{"formula": "first activated complex formed as HF splits the silicon–oxygen bond of Si(OSiH₃)₃-OSiH₃ (a cluster mimicking SiO₂) in aqueous solution", "case": "3 further explicit waters, etchant at 1 mol/L, associative path; at this point: Si-F forms and H transfer", "xc": "ωB97M-V/SMD//B3LYP-D4", "Si–O(leaving group) Wiberg bond index": 0.62, "intrinsic atomic orbital (IAO) charge on the Si center [e]": 1.89, "IAO charge q(O) of the leaving atom [e]": -1.02, "Si-F Wiberg bond order (forming bond)": 0.25}
{"formula": "the second intermediate in the aqueous cleavage of the Si-O bond of Si(OH)3-OAl(OH)2(H2O) (a cluster model of a silicate of Al) by HF", "case": "3 further explicit waters, etchant at 1 mol/L, associative path; at this point: adduct", "xc": "ωB97M-V/SMD//B3LYP-D4", "Si–O(leaving group) Wiberg bond index": 0.78, "intrinsic atomic orbital (IAO) charge on the Si center [e]": 1.92, "IAO charge q(O) of the leaving atom [e]": -1.07, "Wiberg bond order of the new Si–F bond": 0.48}
{"formula": "the second intermediate in the aqueous cleavage of the Si-O bond of Si(OH)2-O in the ring Si(OH)2O(SiH2O)2 (a cluster model of strained SiO2) by water (helped by H3PO4)", "case": "3 further explicit waters, etchant at 1 mol/L, associative path; at this point: adduct", "xc": "ωB97M-V/SMD//B3LYP-D4", "Si–O(leaving group) Wiberg bond index": 0.68, "intrinsic atomic orbital (IAO) charge on the Si center [e]": 1.86, "IAO charge q(O) of the leaving atom [e]": -1.01}
{"formula": "the second transition state in the aqueous cleavage of the Si-O bond of Si(OH)3-OSi(OH)3 (a cluster model of SiO2) by OH⁻", "case": "6 further explicit waters, etchant at 1 mol/L, associative path; at this point: 2 H transfers", "xc": "ωB97M-V/SMD//B3LYP-D4", "Si–O(leaving group) Wiberg bond index": 0.66, "intrinsic atomic orbital (IAO) charge on the Si center [e]": 1.86, "IAO charge q(O) of the leaving atom [e]": -1.03}